{"compound": "ZrSiO₄ with an amorphous structure", "system": "one Ne atom, at one cell's lowest site, centred 2.55 Å from the nearest atom of the undisturbed glass, closest contact Ne to O 2.64 Å, at rest", "method": "r2SCAN+rVV10", "remark": "a learned potential made the glass", "Bader charge of Ne [e]": -0.03, "largest displacement of an atom of the glass [Å]": 0.11, "strain energy of the glass [eV]": 0.01}